[GFN1-xTB (tight binding)] Si2GeSn (P3m1), biaxial ε∥ = -2%, (10-10) plane: strain energy Es = 8.502 meV/atom, average in-plane stress (tensile positive) = -2.767 GPa
[GAM] Pb7S5Se2 (R3m): harmonic average of the effective mass of holes over crystal directions = 0.946 m0